Simulation summary

We ran DFT-PBEsol on BaCaPt (space group P4/nmm) and found that its computed energy gap is 0.0 eV.

When MnFeCd (space group Pnma) is calculated with DFT-HSE06, the computed energy gap is 0.0 eV.